Computed values

orthorhombic ZrFeSn<sub>2</sub> (Pmma)
functional: r²SCAN
remark: the magnetic order is undecided
magnetic moment: 0.67 μB/atom

tetragonal Cu<sub>5</sub>Se<sub>3</sub> (P4<sub>2</sub>/mnm)
functional: HSE06+D3
site magnetic moment (max.): 0.14 μ_B
spontaneous magnetization: 0.08 T

monoclinic BiSc<sub>2</sub>Se<sub>5</sub> (C2/m)
functional: r2SCAN+rVV10
density: 5.24 g/cm^3
formation energy with respect to competing phases: 51 meV per atom
cohesive energy of the solid: 4.38 eV per atom

CoGa5 (I4/mcm)
functional: r²SCAN
density: 7.24 g/cm^3
cohesive energy of the solid: 3.26 eV per atom
N(E<sub>F</sub>): 0.275 per eV per atom

tetragonal Fe<sub>2</sub>RuAl<sub>3</sub> (P4/mmm)
functional: r²SCAN
density: 6.36 g/cm^3
formation energy with respect to competing phases: 108 meV per atom
cohesive energy of the solid: 4.79 eV per atom
N(E<sub>F</sub>): 0.51 per eV per atom

cubic Mn<sub>2</sub>Al<sub>3</sub> (P4<sub>1</sub>32), double counting: fixed, bands: r2scan, kelvin: 600
functional: r2SCAN+DMFT at 600 K with a fixed double counting
magnetic-ion PDOS normalized to the total DOS at the poorer DMFT gap edge (0 when the gap is absent or determined by a wide band): 0.00 %

monoclinic Nd<sub>2</sub>Zr<sub>3</sub>N<sub>3</sub> (C2/m)
functional: r²SCAN
density: 7.28 g/cm^3
formation energy with respect to competing phases: 65 meV per atom
N(E<sub>F</sub>): 0.54 per eV per atom

orthorhombic CrMnAsF (Pmmn)
functional: r2SCAN+rVV10
density: 5.57 g/cm^3
formation energy with respect to competing phases: 86 meV per atom
cohesive energy of the solid: 4.02 eV per atom
N(E<sub>F</sub>): 0.08 per eV per atom

BaIn2Ge2As2 (R-3m)
functional: r2SCAN+rVV10
computed band gap E<sub>g</sub>: 0.00 eV

rhombohedral NdTb<sub>2</sub>O<sub>5</sub> (R-3m)
functional: r²SCAN
remark: 4f moments left out
magnetic moment: 0.12 μB/atom

monoclinic MgZrSnO<sub>4</sub> (P2<sub>1</sub>/c)
functional: r2SCAN+rVV10
computed band gap E<sub>g</sub>: 2.33 eV

trigonal MnTiN<sub>2</sub> (P3m1)
functional: r²SCAN
magnetic moment: 0.00 μB/atom

rhombohedral Na<sub>2</sub>CoAlO<sub>4</sub> (R-3m)
functional: r²SCAN
computed band gap E<sub>g</sub>: 2.03 eV

rhombohedral Ba<sub>2</sub>Sn<sub>2</sub>Te (R-3m), element: Sn
functional: r²SCAN
range of ¹¹⁹Sn Mössbauer isomer shifts across sites: 0.00 mm/s
¹¹⁹Sn Mössbauer quadrupole splitting ΔE<sub>Q</sub>: 0.87 mm/s

triclinic W<sub>9</sub>C (P1)
functional: r²SCAN
E<sub>f</sub>: 0.03 eV per atom

triclinic Ni<sub>2</sub>TeS<sub>2</sub> (P-1)
functional: r2SCAN+rVV10
magnetic moment: 0.01 μB/atom

orthorhombic RbN (Immm)
functional: r2SCAN+rVV10
mean atomic volume: 24.6 Å³ per atom

Ti4Ta3Mn (Im-3m)
functional: r²SCAN
modulus of rigidity: 44 GPa
modulus of elasticity in tension: 120 GPa

CdBe2O3 (Pbcn)
functional: r²SCAN
E<sub>f</sub>: -2.34 eV per atom

Ti4Cr2AlSn (Pmmm)
functional: r²SCAN
mean atomic volume: 16.6 Å³ per atom

monoclinic Bi<sub>2</sub>NiHfO<sub>6</sub> (Pc)
functional: HSE06+D3
mean atomic volume: 13.0 Å³ per atom

monoclinic TaSiO<sub>4</sub> (P2<sub>1</sub>)
functional: r²SCAN
E<sub>f</sub>: -2.91 eV per atom

monoclinic SnIr<sub>2</sub>O<sub>7</sub> (P2<sub>1</sub>/c)
functional: r2SCAN+rVV10
site magnetic moment (max.): 0.79 μ_B
ferromagnetic stabilization energy relative to the lowest competing magnetic order: -53 meV per magnetic atom

tetragonal Co<sub>3</sub>Ga<sub>2</sub> (I4/mmm)
functional: r²SCAN
E<sub>f</sub>: -0.11 eV per atom